{"formula": "TaCoNiGa", "sg": "F4̄3m, no. 216", "case": "with the lattice vectors of TaCoNiAl", "xc": "HSE06", "incompressibility [GPa]": 225}
{"formula": "Ru3Mo3Ni2", "sg": "P4mm", "case": "on the lattice of W3Mo3Ni2", "xc": "r2SCAN", "elastic stiffness c33 [GPa]": 302.2, "elastic stiffness c44 [GPa]": 120.3, "Hill-averaged Poisson ratio": 0.274, "polycrystalline longitudinal elastic wave velocity vl [km/s]": 5.716, "transverse wave speed cT in a polycrystalline solid [km/s]": 3.190, "Debye temperature from elastic constants [K]": 434.4}